With r²SCAN, we obtain for a Co_Nb center in fergusonite YNbO4 [C2/c, monoclinic] (1 in 4) a total spin magnetic moment of the cell of 4 Bohr magnetons and a largest local magnetic moment (spin contribution) of 2.479 Bohr magnetons.
With LDA+U, we obtain for MnFe2F8(101) surface [I-42m, tetragonal] (8.7 Å film) (remark: not the ground state) a largest local magnetic moment (spin contribution) of 4.684 Bohr magnetons.
With PET-MAD-S 1.6 (machine-learned potential), we obtain for Hf4ZnInC2 [P-6m2, hexagonal] an average volume per atom of 16.7 Å3/atom.
Calculations on NiAl12 [Im-3, cubic] with MACE-MPA-0 (machine-learned potential) yield a bulk modulus of 79 GPa.
Calculations on the (100) surface of BaNiZnAs2 [I-4m2] (4.1 Å film) with GGA-PBEsol yield a work function Φ of 4.25 eV.
With AM05, we obtain for Y3IrO7 [Cmcm] a N(E) within ~0.4 eV of E_F of 0.407 states/eV per atom, a spin polarisation in the vicinity of the Fermi level of -30.02 % and a largest local magnetic moment (spin contribution) of 1.011 Bohr magnetons.
Calculations on the (11-20) surface of MgTiN2 [R-3m] (13.5 Å film) with r²SCAN yield a computed direct gap E_g,dir of 0.896 eV.
With r²SCAN, we obtain for an Al_N^{×} center (site 2 of 4) in ordered Y3Sc0.5Al0.5N4 [R-3m, rhombohedral] (48-atom cell) (remark: doubtful: the moment doesn't fit the electron count, so bands are partly filled on this k-mesh) a computed largest energy gap near the Fermi level of 0.359 eV and a computed HOMO-LUMO energy gap ΔE_HL of 0.000 eV.
With HSE, we obtain for VRh(100) surface [Cmmm, orthorhombic] (14.4 Å film) (remark: doubtful: it includes the strain energy of another functional's geometry) a surface formation energy of 3.26 J/m^2.
With r²SCAN, we obtain for CuZnAs(0001) surface [P-3m1, trigonal] (14.4 Å film) a N(E) within ~0.2 eV of E_F of 0.402 states/eV per atom.
With r²SCAN-L, we obtain for an isolated sheet of GeSbTe3 [R3m, rhombohedral] (3 layers) a N(E) within ~0.2 eV of E_F of 0.497 states/eV per atom.
Calculations on Ag8Cu(001) surface [P-1, triclinic] (12.2 Å film) with r²SCAN yield a surface formation energy of 1.07 J/m^2.
Calculations on Ba4Ag2N(010) surface [P2_1/m, monoclinic] (3.8 Å film) with r²SCAN (remark: doubtful: the cells may differ in a second way, such as a distortion that only some of them made, so their differences needn't come from the stated change) yield a slab thickness between the outermost nuclei of 3.868 Å.
With SOGGA, we obtain for the (001) surface of rock-salt ScAs [Fm-3m] (16.2 Å film) a work function Φ of 4.36 eV.
With HSE, we obtain for a Sc_V center (12-fold site) in V3B2 [P4/mbm, tetragonal] (1 in 18) a N(E) within ~0.4 eV of E_F of 0.333 states/eV per atom.
Calculations on Cd5RuTe6 [P1, triclinic] (close pair) with AM05 (remark: doubtful: it includes the strain energy of another functional's geometry) yield a pair interaction energy E_int (negative values indicate attraction) of -2.046 eV.
With PET-OMAD-S (machine-learned potential), we obtain for LaPdGaAl(11-20) surface [R3m, rhombohedral] (8.5 Å film) a surface formation energy of 1.16 J/m^2.
With HSE, we obtain for a Sb_i^{×} center in ordered In0.25Ga0.25Al0.5Sb [P-42m, tetragonal] (32-atom cell) a N(E) within ~0.4 eV of E_F of 0.354 states/eV per atom.
Calculations on MoFeIr6 [P4/mmm, tetragonal] with MS1 (remark: not the ground state) yield a N(E) within ~0.4 eV of E_F of 0.734 states/eV per atom, a spin polarisation in the vicinity of the Fermi level of 15.15 % and a largest local magnetic moment (spin contribution) of 3.221 Bohr magnetons.
With r²SCAN+D3(BJ), we obtain for a Cl_Br^{×} center (site 1 of 2) in ReCl2Br2 [Immm, orthorhombic] (30-atom cell) an average outward displacement of the defect's nearest neighbors of 0.000 Å and a greatest distance moved by any host atom of 0.025 Å.
With revTPSS, we obtain for AlPt5P [P4/mmm, tetragonal] a N(E) within ~0.4 eV of E_F of 0.202 states/eV per atom.
With HSE, we obtain for K2Pd3Te4(001) surface [Fmmm, orthorhombic] (13.5 Å film) an E_vac − E_VBM of 3.95 eV.
Calculations on a vanadium atom occupying a molybdenum lattice site in NbMoCr4 [F-43m, cubic] (1 in 4) with HSE yield a N(E) within ~0.4 eV of E_F of 0.863 states/eV per atom.
Calculations on NbMo3 [P4/mmm, tetragonal] with r²SCAN+SOC yield a N(E) within ~0.4 eV of E_F of 0.503 states/eV per atom.